DFT results

crystal & symmetry & functional & DOS at E_F with SOC [per eV per atom] \\
\hline
Sr₃Pd₄Sb₄ & Pmmm & r2SCAN+rVV10 & 0.29 \\